Simulation summary

The Ge_{La}-N_{O} complex in A-La₂O₃ (charge +1, spin 1/2, on the O site with 4 La at a mean 2.39 Å, about C1 symmetry, nucleus: La with 7 O at 2.34 to 2.88 Å and 1 N at 3.04 Å, 3.04 Å from the atom with the most spin) was studied in DD-PBE0 on HSE06 geometries (remark: this charge is never the stable one), where its net spin on the atom (in its Voronoi cell) equals -0.004 electrons.
Within optB88-vdW//rev-vdW-DF2, the reaction Ta(NH3)Cp(CO)3* → TaCp(CO)3* + NH3* on N-terminated ε-TaN(10-11) (remark: the same calculation in rev-vdW-DF2 missed its lab check) is found to have an activation barrier from the adsorbed reactant of 0.15 eV.
Within r2SCAN+rVV10, the reaction O-H* + O-PO(OMe)2* → (O)2PO(OMe)* + MeOH (later ligand exchange; following O-H* + PO(OMe)3 → O-PO(OMe)2* + MeOH; the grafted P is bonded to one O of the surface) on OH-covered a-SiO₂ with 4.1 OH sites per nm² (lateral cell size 1.45 nm²) (remark: this method missed its lab check on barriers; one patch of a glass that a learned potential made) is found to have an activation barrier of 2.25 eV and a reverse barrier (from the adsorbed products) of 1.77 eV.
Within LDA, Mn-doped layered hexagonal ZnO (33.3% of cation sites, layers held flat) (zero stress, one Zn₃₂Mn₁₆O₄₈ special quasirandom structure (SQS)) (remark: not checked against measurements) is found to have a lattice constant a of 3.435 Å and a lattice constant c of 4.387 Å.
Within rev-vdW-DF2, interstitial N in the subsurface region of the Si-terminated MnP-type RhSi(011) surface (cell axes ordered b < a < c, 10.1 atoms/nm² of N (8 per cell), weakest-bound adatom at its most stable site with depth 2.15–4.3 Å, remaining adatoms on the surface) (remark: this method missed its lab check on pure metals; a whole plane shifted sideways, so it may depend on the slab's size; metastable, as a structure with a displaced host atom lies lower; reference state: metastable, as a structure with a displaced host atom lies over 1 eV lower) is found to have an energy relative to N on the surface of 1.35 eV.
Within r2SCAN, F trapped at a vacancy in Re (P63/mmc) (F next to 3 Re) is found to have a vibrational energy ħω of F in the fixed host (lowest of three modes) of 40 meV, a vibrational energy ħω of F in the fixed host (middle of three modes) of 40 meV and a vibrational energy ħω of F in the fixed host (highest of three modes) of 45 meV.
Within r2SCAN + T-matrix and Boltzmann transport, Cr_{Ga} in β-Ga₂O₃ (C2/m, no. 12) (octahedral Ga site, charge state +1, 2 unpaired electrons, no free-carrier scattering, 1×10²⁰ cm⁻³, direction-averaged) (remark: this method missed its lab check on dopants that give free carriers; leaves out scattering by the defect's spin or reorientation; the change in the bonds probably reaches beyond the atoms calculated) is found to have a lattice thermal conductivity at 300 K (with only the defect's mass change) of 18.6 W/(m K).
Within transition-state theory on RPBE//r2SCAN+rVV10, the reaction Mg(C5H5)2(g) → MgC5H5* + C5H5* (dissociative adsorption; MgC5H5 goes to the N atom and C5H5 to the Ga atom) at two top atoms that face each other across a trough (bare Ga and bare N) on adsorbate-free GaN(101̄0) (lateral cell area of 1.32 nm²) (remark: r2SCAN+rVV10 missed its lab check on barriers; a higher saddle may lie on the way; a lower path may exist; crowded by its periodic images; the saddle covers only a later part of the step) is found to have a log10 of the rate constant of crossing the barrier in s⁻¹ (from the start of the path, 700 °C) of 10.8, a log10 of the rate constant of crossing the barrier in s⁻¹ (from the start of the path, 900 °C) of 11.2 and a log10 of the rate constant of crossing the barrier in s⁻¹ (from the start of the path, 1100 °C) of 11.5.
The ligand transfer F* + Hhfac → hfac* + HF, which hands hfac to a top Si atom (originally bonded to 3 N and 1 F) on β-Si₃N₄(0001) (θ_F = 6.0 nm⁻², θ_NH = 6.0 nm⁻²) (A = 1.50 nm² per surface cell) was studied in transition-state theory on HSE06-D3(BJ)//r2SCAN+rVV10 (remark: r2SCAN+rVV10 missed its lab check on barriers), where its log10 of the rate constant of crossing the barrier in s⁻¹ (from the adsorbed state, 150 °C) equals -13.7, its log10 of the rate constant of crossing the barrier in s⁻¹ (from the adsorbed state, 250 °C) equals -8.7 and its log10 of the rate constant of crossing the barrier in s⁻¹ (from the adsorbed state, 350 °C) equals -5.3.
Within harmonic transition-state theory on optB88-vdW//rev-vdW-DF2, the reaction Al(N(CH3)2)(Me-amd)* → Al(Me-amd)* + N(CH3)2* on Al-terminated Ni2Al3(10-11) (Me-amd: N,N'-dimethylacetamidinate) (remark: the same calculation in rev-vdW-DF2 missed its lab check on barriers) is found to have a log10 of the forward rate constant in s⁻¹ (200 °C) of 5.1, a log10 of the forward rate constant in s⁻¹ (300 °C) of 6.3, a log10 of the forward rate constant in s⁻¹ (400 °C) of 7.2 and a log10 of the backward rate constant in s⁻¹ (300 °C, per site at unit coverages) of 5.9.
the gas-phase dissociative electron attachment e⁻ + Ti(GeH3)(NMe2)3 → Ti(GeH3)(NMe2)2 + NMe2⁻ was studied in B2GP-PLYP-D3(BJ)//ωB97X-D3(BJ) (remark: not checked against measurements), where its thermochemical threshold energy at 0 K equals 3.44 eV.
A Cl atom (in Cl5Si2; bonded to Si, and to Hf of the surface) of the adsorbed product of the step O-H* + Si2Cl6 → O-Si(SiCl3)Cl2* + HCl (SiCl3 = trichlorosilyl) on hydroxyl-covered monoclinic HfO₂(001) with a bridging OH density of 7.6 × 10¹⁴ cm⁻² (surface coverage 0.95 nm⁻²) was studied in PBEsol ΔSCF on r2SCAN+rVV10 geometries (remark: its lab check passed, but had no case like this; the product may have lower forms), where its core-level Cl 2p3/2 binding energy (from the vacuum level of the adsorbate-free surface, calibrated to one measured line) equals 204.60 eV.